{"compound": "Mg₁₁SnAs₈", "space_group": "P3̄m1", "method": "r2SCAN+rVV10", "rigidity modulus [GPa]": 28, "elastic modulus [GPa]": 73}
{"compound": "YTc₆Si₂", "space_group": "I4/mmm", "method": "r2SCAN+rVV10", "E_f [eV atom⁻¹]": -0.39}
{"compound": "LiZnTiWO₆", "space_group": "R3", "method": "r2SCAN+rVV10", "spin polarization of the current (negative for minority spin) [%]": 0.00, "root-mean-square band velocity at E_F [10⁵ m/s]": 3.62, "ω_p,min over all directions [eV]": 2.95, "bulk resistivity times mean free path, ρ_0λ [10⁻¹⁶ Ω m²]": 18.2, "best-axis ρλ product [10⁻¹⁶ Ω m²]": 15.2, "ρλ along the worst axis [10⁻¹⁶ Ω m²]": 20.1}
{"compound": "W₆O₁₅N", "space_group": "Pm", "method": "PBEsol", "average volume per atom [Å³ per atom]": 13.3}
{"compound": "CdZnS4", "space_group": "P21/c", "system": "(001) surface", "method": "r2SCAN", "specific surface energy [J m⁻²]": 0.31}
{"compound": "Mg₂Ti₆Zn", "space_group": "I4/mmm", "method": "LDA", "E_f [eV atom⁻¹]": -0.02}
{"compound": "Na₄Bi₂O", "space_group": "P2/m", "method": "vdW-DF3-opt2", "E_f [eV atom⁻¹]": -0.73}
{"compound": "Li₂MnF₆", "space_group": "R3", "method": "r2SCAN+U", "remark": "the magnetic order is undecided", "net magnetic moment μ [μ_B/atom]": 0.33}